Simulation summary

DFT-r2SCAN predicts that the (301) facet of AlOsY [Imma, #74] has a surface energy of 1.56 J/m2.

r²SCAN+rVV10 predicts that the (10-14) facet of CHA-type SiO₂ (remark: may be polar) has a surface energy of 1.13 J/m2. Experimentally, SiO2 (phase not stated) has a mean surface energy of 0.287 J/m².

DFT-r2SCAN predicts that the (312) facet of In₂MgCu₂S₅ [Cm, #8] has a surface energy of 0.56 J/m2.

DFT-r2SCAN predicts that the (0001) facet of Nb₂O₃ [R-3c, #167] has a surface energy of 0.84 J/m2.

DFT-r2SCAN predicts that the (131) facet of RbF [Cmcm, #63] has a surface energy of 0.22 J/m2.

DFT-r2SCAN predicts that the (001) facet of TcAs₄ [P-1, #2] has a surface energy of 0.74 J/m2.

DFT-r2SCAN predicts that the (401) facet of Ti₅NiMg₃N₉ [C2/m, #12] has a surface energy of 1.32 J/m2.

DFT-r2SCAN gives the (1-10) surface of LiAgSn2F10·2H2O [P1] (remark: perhaps lowered by a distortion) a surface energy of 0.25 J/m2.